We ran HSE06 on r2SCAN geometries on a Zn atom (neighbours O at 1.80, 1.88 and 2.20 Å; nearest metal Zn at 2.90 Å; 2.41 Å from the defect) at an O vacancy (charge +2; the missing O was bonded to 2 Ga and 3 Zn; nearest metals Zn at 2.1 Å, Ga at 2.2 Å, Zn at 2.4 Å, Zn at 2.4 Å and Ga at 2.8 Å) in reduced-density amorphous InGaZnO4 (ρ = 5.53 g cm⁻³) (remark: such values missed their lab check; a learned potential made the glass; includes a lasting rearrangement of the glass) and found that its quadrupole coupling C_Q of ⁶⁷Zn is -54.6 MHz and its field-gradient asymmetry η is 0.61.